B31 nickel monosilicide(1 0 0) surface, 12.8 Å slab by DFT (PBEsol) → specific surface energy 2.4 J/m²
CoNi in R-3m by DFT (PBEsol) → net magnetic moment μ 1.1 μB per atom [experimental value: Co0.5Ni0.5 (alloy, fcc, Fm-3m): saturation moment per atom 1.173 μB (298 K)]
BaAgAs(11-20) surface in P63/mmc, 4.6 Å slab by hybrid DFT (HSE06) → theoretical E_gap 1.3 eV
Ga2Al3As5 in Imm2, (100) surface, 4.1 Å film by DFT (LDA) (remark: doubtful: the k-points may have missed a band edge, or a crossing of bands) → theoretical E_gap 1.8 eV
Mg5In in P-62m, cadmium substitutional on indium (CdIn), 1 out of 6 by DFT (r2SCAN) → lattice parameter along the a axis 5.510 angstrom, unit-cell parameter c 5.071 angstrom, mean distance between the dopant and its 12 nearest neighbours 3.136 angstrom, per-atom volume change ΔV/V_0 -0.612 %
Bi2S3 (bismuth trisulfide) in R-3m, sheet, thickness of 2 layers by r2SCAN+rVV10 → energy of cleavage 0.3 J/m²
AlIn3Sb2As2 in Cmm2 by MACE-MPA-0 (machine-learned potential) → V/N 31 Å3/atom
Sn2GeTe4Se2, sheet by MACE-MPA-0 (machine-learned potential) → formation enthalpy -0.1 eV/atom
Ga4P2AsSb in Amm2, silicon substitutional on arsenic (SiAs), 1 out of 4 by DFT (r2SCAN) → substitution energy E_sub 1.3 eV
α-quartz silicon dioxide(0001) surface, 9.2 Å slab by PW91 (remark: doubtful: it includes the strain energy of another functional's geometry) → specific surface energy 2.2 J/m² [experimental value: SiO2 (quartz, P3121): mean surface energy 0.78 J/m² (powder)]
Ti3CrN4 in C2/m by optB88-vdW → mean density of states in a window of roughly ±0.2 eV centred on E_F 0.367 states/eV per atom, DOS spin polarization near E_F -28.39 %, highest spin moment of any atom 1.598 μB
InGaP2(1 1 0) surface in Pmn21, 7.1 Å slab by DFT (r2SCAN) → specific surface energy 1.1 J/m²
In2S3 (indium sulphide) in R-3c, neutral copper interstitial (Cu_i), in the indium-rich limit, using a cell of 30 atoms by PBEsol+D3(BJ) (remark: doubtful: it includes the strain energy of another functional's geometry) → E_form 1.1 eV
PbFCl in Pmmn, neutral vacancy on the chlorine sublattice (VCl), -2% biaxial (100) strain, 24-atom supercell, elemental reference states by r2SCAN+rVV10 (remark: doubtful: it includes the strain energy of another functional's geometry) → E_form 4.1 eV
Li2SnN2(10-11) surface in P-3m1, 10.0 Å slab by DFT (PBEsol) → specific surface energy 1.4 J/m²
Mg (magnesium metal) in R-3m, neutral vacancy (VMg) (site 2 of 2), 27-atom supercell by DFT (PBE) → mean density of states in a window of roughly ±0.4 eV centred on E_F 0.459 states/eV per atom